{"formula": "Hg₃MgCl₈", "sg": "R3̄m", "xc": "r²SCAN+rVV10", "average electron effective mass [m_e]": 0.40}
{"formula": "C₇H₅CuN₄S", "sg": "P2₁/c", "xc": "r²SCAN+rVV10", "average electron effective mass [m_e]": 5.70}
{"formula": "CaP₂S₆", "sg": "C2/c", "xc": "r2SCAN meta-GGA", "average electron effective mass [m_e]": 1.80}
{"formula": "C₂₆H₃₀Co₂N₁₆O₆", "sg": "P1̄", "xc": "r²SCAN+rVV10", "average electron effective mass [m_e]": 15.00}
{"formula": "SnTi₂O₆", "sg": "P3̄1m", "xc": "r2SCAN meta-GGA", "average electron effective mass [m_e]": 0.91}
{"formula": "PaPb₂Cs₃S₆", "sg": "C2/m", "xc": "r²SCAN+rVV10", "average electron effective mass [m_e]": 21.00}
{"formula": "CuLaSrTe₂Se", "sg": "Cmcm", "xc": "r²SCAN+rVV10", "average electron effective mass [m_e]": 0.61}
{"formula": "HgC₄N₂H₄Cl₂", "sg": "C2/m", "xc": "r²SCAN+rVV10", "average electron effective mass [m_e]": 1.80}
{"formula": "WAc₆O₁₂", "sg": "R3̄", "xc": "r2SCAN meta-GGA", "average electron effective mass [m_e]": 7.60}
{"formula": "Rb2BO2(OH)", "sg": "Pnma", "xc": "r2SCAN meta-GGA", "average electron effective mass [m_e]": 0.51}
{"formula": "Li₂AsHS₄", "sg": "Pmn2₁", "xc": "r2SCAN meta-GGA", "average electron effective mass [m_e]": 0.89}
{"formula": "Pa₂CeO₇", "sg": "R3̄m", "xc": "r2SCAN meta-GGA", "average electron effective mass [m_e]": 9.90}
{"formula": "BiS2", "sg": "C2/m", "xc": "r²SCAN+rVV10", "average electron effective mass [m_e]": 0.50}
{"formula": "PtCa₂O₄", "sg": "Cmmm", "xc": "r2SCAN meta-GGA", "average electron effective mass [m_e]": 1.70}
{"formula": "C₃₂H₃₀N₆O₆V₂", "sg": "P1̄", "xc": "r²SCAN+rVV10", "average electron effective mass [m_e]": 5.60}
{"formula": "NbON", "sg": "C2/m", "xc": "r2SCAN meta-GGA", "average electron effective mass [m_e]": 1.10}
{"formula": "C₁₀H₁₈Cl₂O₂", "sg": "P2₁", "xc": "r²SCAN+rVV10", "average electron effective mass [m_e]": 3.70}
{"formula": "Sr₃P₂O₈", "sg": "Cmce", "xc": "r2SCAN meta-GGA", "average electron effective mass [m_e]": 0.51}
{"formula": "InGaTeO6", "sg": "P-31c", "xc": "r2SCAN meta-GGA", "average electron effective mass [m_e]": 0.26}
{"formula": "Al₂Rb₃As₃", "sg": "P2₁/m", "xc": "r²SCAN+rVV10", "average electron effective mass [m_e]": 0.34}
{"formula": "KNa2NpF6", "sg": "R3", "xc": "r2SCAN meta-GGA", "average electron effective mass [m_e]": 2.30}
{"formula": "Li2HgBr4", "sg": "I-4", "xc": "r²SCAN+rVV10", "average electron effective mass [m_e]": 0.50}
{"formula": "Mn₂S₃O₁₂", "sg": "R3̄", "xc": "r²SCAN+U", "average electron effective mass [m_e]": 22.00}
{"formula": "C₆H₁₀O₆", "sg": "C2", "xc": "r²SCAN+rVV10", "average electron effective mass [m_e]": 16.00}
{"formula": "TlPbYCl6", "sg": "P-31c", "xc": "r²SCAN+rVV10", "average electron effective mass [m_e]": 2.00}
{"formula": "CaSrAsCl", "sg": "R3m", "xc": "r²SCAN+rVV10", "average electron effective mass [m_e]": 0.47}
{"formula": "Rb2Mg(SO4)2·6H2O", "sg": "P21/c", "xc": "r2SCAN meta-GGA", "average electron effective mass [m_e]": 0.52}
{"formula": "Sn₂OF₅", "sg": "C2/m", "xc": "r2SCAN meta-GGA", "average electron effective mass [m_e]": 0.51}
{"formula": "Rb3CuO3", "sg": "P-1", "xc": "r2SCAN meta-GGA", "average electron effective mass [m_e]": 15.00}
{"formula": "SrCa2O3", "sg": "P-3m1", "xc": "r2SCAN meta-GGA", "average electron effective mass [m_e]": 0.56}
{"formula": "Li₂Sn(OH)₆·2H₂O", "sg": "P2₁/c", "xc": "r2SCAN meta-GGA", "average electron effective mass [m_e]": 0.52}
{"formula": "triclinic H3BO3", "sg": "P-1", "xc": "r²SCAN+rVV10", "average electron effective mass [m_e]": 0.58}